Calculated properties

At the r2SCAN+D3(BJ) level, In2O2ClBr (space group Pmm2, orthorhombic) shows a heat of formation of -1.7 eV/atom.

At the r2SCAN-L level, CuPtO3 (space group Cmmm, orthorhombic) (remark: doubtful: it includes the strain energy of another functional's geometry) shows a heat of formation of -0.7 eV/atom.